compound, case, theory, remark, result
CH₃NH(ads) on the mixed Sc–Si termination of ScSi(010) (unit cell edges c < a < b), -, optB88-vdW//rev-vdW-DF2, the same calculation in rev-vdW-DF2 missed its lab check, "formation energy referenced to gas-phase CH₄, NH₃ and H₂ -0.44 eV"
CH₃C(CH)C(CH₂)CH₂ adspecies on the Al termination of RuAl(100), -, rev-vdW-DF2, this method missed its lab check, "E_f (vs. CH₄(g), H₂(g)) 5.07 eV"
N_O in amorphous Ga-Zn oxide (Ga:Zn = 2:1), "at an O site originally bonded to Ga at 1.94 Å, Zn at 1.97 Å, Zn at 1.98 Å, Ga at 2.13 Å, Fermi level at the conduction band minimum, against ½N2 and ½O2", HSE06, "a learned potential made the glass; not checked against measurements, and a related check on crystals missed; one site in one model", charged-state formation energy (q = +1) 6.59 eV; charged-state formation energy (q = -1) 2.76 eV
CF2C(O)CHC(CF3)O adsorbed on Ru(0001), -, rev-vdW-DF2, this method missed its lab check, "formation energy relative to H₂O(g), CH₄(g), HF(g) and H₂(g) 7.57 eV"
interstitial H near the interface of SiO2 on Si(001) under 1.5% biaxial compression, "0.5 Å into the amorphous SiO2 from interface 1, bonded to 1 Si at charge +1, bonded to 1 Si at charge -1, Fermi level at the VBM of Si, against H2 molecules", HISS, one site in one model; not checked against measurements, ΔHf (q = +1) -0.86 eV
interstitial F in non-crystalline In-Zn oxide of metal ratio In:Zn = 2:1, "site of a threefold-coordinated fluoride anion at charge -1, F bound to In at 2.13 Å and Zn at 2.25 and 2.30 Å, EF at the bottom of the conduction band, with respect to ½F₂", DD-PBE0, a learned potential made the glass; not checked against measurements; one site in one model, charged-state formation energy (q = -1) -3.19 eV
one N atom replacing one O atom in amorphous In-Ga-Zn oxide (In:Ga:Zn atomic ratio 2:3:1), "on O site, pre-defect bond distances 1.98 Å to Ga and 2.14/2.20/2.28 Å to In, EC − EF = 0, w.r.t. ½N₂ and ½O₂", r2SCAN, "a learned potential made the glass; not checked against measurements, and a related check on crystals missed; a single hole may be bound too weakly; one site in one model", charged-state formation energy (q = 0) 4.86 eV
oxygen vacancy near the interface between a HfO₂/SiO₂ stack and Si₀.₅Ge₀.₅(001) strained to the silicon lattice, "0.1 Å into the amorphous SiO2 from interface 1, the upper (001) face of Si0.5Ge0.5 against SiO2, at a site bonded to 2 Si, Fermi level at the VBM of Si0.5Ge0.5, against O2 molecules", HISS, one site in one model; not checked against measurements, ΔHf (q = 0) 4.84 eV; ΔHf (q = -1) 7.89 eV